First-principles data

Q: What does optB88-vdW//rev-vdW-DF2 give for the CH3OH adsorbate on Ru(10-15) precovered with ethylcyclopentadienyl at an areal density of 1.8 nm⁻² (A = 1.69 nm²) (remark: the same calculation in rev-vdW-DF2 missed its lab check on clean surfaces; the clean surface's cell may differ in width)?
A: The change in adsorption energy from the clean surface (positive if weaker) is 0.24 eV.

Q: What does RPBE//rev-vdW-DF2 give for O2 adsorbed on Rh(111) precovered with 1.3 hfac per nm² (1.57 nm² cell, hfac: hexafluoroacetylacetonate) (remark: the same calculation in rev-vdW-DF2 missed its lab check on clean surfaces; an adsorbed state may be short-lived; the clean surface's cell may differ in width)?
A: The change in adsorption energy from the clean surface (positive if weaker) is 0.06 eV.

Task: estimate the optB88-vdW//rev-vdW-DF2 result for SiHCl2 adsorbed on the Ni/Si-terminated (111) surface of NiSi precovered with 1.9 Me-amd per nm² (1.54 nm² cell, Me-amd: N,N'-dimethylacetamidinate) (remark: the same calculation in rev-vdW-DF2 missed its lab check on clean surfaces; the layer rearranges into a higher form than its reference, and a lower one may exist; the search may have missed a lower arrangement of the layer; the clean surface's cell may differ in width).
Answer: change in adsorption energy from the clean surface (positive if weaker) -0.15 eV

Task: estimate the optB88-vdW//rev-vdW-DF2 result for MoO2Cl2 adsorbed on the silicon-terminated (112) face of tetragonal MoSi2 already covered with 4.8 chlorine atoms per square nanometer (A = 1.24 nm²) (remark: the same calculation in rev-vdW-DF2 missed its lab check on clean surfaces; the surface itself rearranges; the layer rearranges into a higher form than its reference, and a lower one may exist; an adsorbed state may be short-lived).
Answer: change in adsorption energy from the clean surface (positive if weaker) 0.82 eV

Task: estimate the r²SCAN+rVV10//rev-vdW-DF2 result for Al(N(CH3)2)3 adsorbed on Al-terminated RuAl(100) precovered with 5.0 Cl per nm² (A = 1.61 nm²) (remark: the same calculation in rev-vdW-DF2 missed its lab check on clean surfaces; it binds differently on the clean surface).
Answer: change in adsorption energy from the clean surface (positive if weaker) -0.69 eV

Q: What does r²SCAN+rVV10//rev-vdW-DF2 give for SiH4 adsorbed on Si-terminated CoSi2(111) carrying 3.4 preadsorbed C2H5C5H4 per nm² (A = 1.49 nm²) (remark: the same calculation in rev-vdW-DF2 missed its lab check on clean surfaces; the layer has a lower arrangement that the search missed; the clean surface's cell may differ in width)?
A: The change in adsorption energy from the clean surface (positive if weaker) is -0.04 eV.

Task: estimate the r²SCAN+rVV10//rev-vdW-DF2 result for MoHCp(CO)3 adsorbed on Mo(110) precovered with 11.4 H per nm² (A = 1.75 nm²) (remark: the same calculation in rev-vdW-DF2 missed its lab check on clean surfaces; it may split as it lands; an adsorbed state may be short-lived).
Answer: change in adsorption energy from the clean surface (positive if weaker) 0.88 eV

Q: What does optB88-vdW//rev-vdW-DF2 give for N2H4 adsorbed on Ir(111) precovered with 1.9 hfac per nm² (1.61 nm² cell, hfac: hexafluoroacetylacetonate) (remark: the same calculation in rev-vdW-DF2 missed its lab check on clean surfaces; the clean surface's cell may differ in width)?
A: The change in adsorption energy from the clean surface (positive if weaker) is -0.69 eV.

Q: What does optB88-vdW//rev-vdW-DF2 give for atomic I adsorbed on Co/Si-terminated CoSi(100) precovered with 0.6 iPr-dad per nm² (1.56 nm² cell, iPr-dad: 1,4-diisopropyl-1,4-diazabutadiene) (remark: the same calculation in rev-vdW-DF2 missed its lab check on clean surfaces; the clean surface's cell may differ in width)?
A: The change in adsorption energy from the clean surface (positive if weaker) is -0.21 eV.

Q: What does r²SCAN+rVV10//rev-vdW-DF2 give for Ni(CO)4_ad on the NiAl(110) facet terminated by both Al and Ni and already bearing CO at a surface density of 6.4 nm⁻² (A = 0.94 nm²) (remark: the same calculation in rev-vdW-DF2 missed its lab check on clean surfaces; an adsorbed state may be short-lived; it binds differently on the clean surface)?
A: The change in adsorption energy from the clean surface (positive if weaker) is 1.71 eV.

Task: estimate the rev-vdW-DF2 result for SiH3N(CH3)2 adsorbed on Si-terminated NbSi2(10-12) precovered with 5.2 I per nm² (1.53 nm² cell) (remark: this method missed its lab check on clean surfaces; an adsorbed state may be short-lived; it may split as it lands; it binds differently on the clean surface).
Answer: change in adsorption energy from the clean surface (positive if weaker) 0.96 eV

Q: What does rev-vdW-DF2 give for adsorbed SiH3SiH2SiH2 on the silicon-terminated (10-12) surface of TaSi2 already bearing 7.9 CH3O per square nanometer (A = 1.53 nm²) (remark: this method missed its lab check on clean surfaces; the surface itself rearranges; the layer rearranges into a lower form than its reference; an adsorbed state may be short-lived; the layer has a lower arrangement that the search missed; the search may have missed a lower arrangement of the layer; may include a further rebuilding of the surface)?
A: The change in adsorption energy from the clean surface (positive if weaker) is 1.51 eV.